Calculated properties

[RPBE on r2SCAN geometries] nickel monoaluminide (No. 221), vacancy-mediated migration of iron, on Ni's site, paired with a vacancy of Ni: magnetic moment of Fe (at the transition state) = 1.05 μB